Within SevenNet-0 (machine-learned potential), Al3In2N3P2 (R3m, rhombohedral) (remark: doubtful: it relaxed to a cell whose proportions differ from the given one's by over 8%) is found to have a volume of 15.9 Å3/atom. B6NP5 (Pmm2, orthorhombic) (-3% isotropic strain within the (001) plane) was studied in DD-RSH-CAM, where its onset energy of strong light absorption (abs. coeff. 10/μm) equals 4.160 eV, its reflectivity at 589 nm equals 24.66 %, its refractive index n (λ = 589 nm) equals 2.973, its optical constant k at λ = 589 nm equals 0.002, its refractive index n (λ = 193 nm) equals 4.401 and its optical constant k at λ = 193 nm equals 1.628. Within PET-MAD-S 1.6 (machine-learned potential), Ag3K2FrSb2 (R-3m, rhombohedral) is found to have a bulk modulus K of 20 GPa. Within r²SCAN, ScCuGa2 (Cmcm) is found to have an elastic Debye temperature θD of 408.5 K.